We ran hybrid DFT (HSE06) on K6SrCl8 (Fm-3m) and found that its calculated Eg^dir is 6.51 eV, its calculated band gap in the presence of spin-orbit coupling is 6.47 eV, its density is 1.96 g/cc and its energy above the convex hull of competing phases is 2 meV/atom.
When Cu3 P1 S1 Se3 (Cm) is calculated with hybrid DFT (HSE06), the calculated Eg is 1.13 eV.
We ran DFT (r2SCAN) on Cd2 Hg1 (I4/mmm) and found that its E_f is 0.00 eV/atom.
We ran hybrid DFT (HSE06) on Hf1 O12 Sr4 Ti3 (I4mm) and found that its calculated Eg is 3.74 eV.
When Mo1 Nb6 Ru1 (R3̄m) is calculated with r2SCAN+rVV10, the average volume per atom is 16.9 Å^3/atom.
When O14 Ra1 Ta8 (Pbam) is calculated with hybrid DFT (HSE06), the calculated Eg^dir is 1.07 eV.
When Ag2 Cd1 Ge1 Se1 Te3 (Cm) is calculated with HSE06 with spin-orbit coupling where it matters, averaged at 300 K, over all directions, the ⟨mh*⟩ (HSE06) is 0.36 m0.
We ran DFT (r2SCAN) on a (311)-oriented surface of Co4 Ta1 V1 (F4̄3m) and found that its specific surface energy is 2.74 J/m².
We ran DFT (LDA) on As1 Co1 Na1 (P4/nmm) and found that its net magnetic moment μ is 0.00 μB/atom.
We ran Meep, on r2SCAN on Sb2 Te3 (R3̄m) (gap: HSE06, wavelength: 193, period: 100, width: 30, height: 150) and found that its ER of the wire-grid polarizer (WGP) at 193 nm is 18.3 dB and its TM transmittance of the wire-grid polarizer at 193 nm is 27 %.
We ran an index that was given by hand on Ba1 O6 Pb2 Sr1 (Pmc2₁) (gap: HSE06, wavelength: 633, pitch: 285, height: 316) (remark: with an index that was given by hand) and found that its zone efficiency of a planar lens at 633 nm is 61 %, its film refractive index at 633 nm is 2.74 and its optical constant k of the film at 633 nm is 0.03.
When LiZn2F5 (C2/c) (temperature: 900, bands: hse06, carriers: electrons, doping: 19) is calculated with perturbation theory (r2SCAN), the optical dielectric constant (AMSET input) is 2.3.